Calculated properties

Formula  Case  Method  Shortest bond from adsorbate Zn to surface Cu [Å]  Shortest bond from adsorbate N to surface Cu [Å]  Longest C-N bond length within the adsorbate [Å]  C-C bond length within the adsorbate [Å]  Zn-N bond length within the adsorbate [Å]
Zn(Me-amd) adsorbed on Cu(111)  Me-amd: N,N'-dimethylacetamidinate  rev-vdW-DF2  2.39  2.05  1.47  1.51  1.93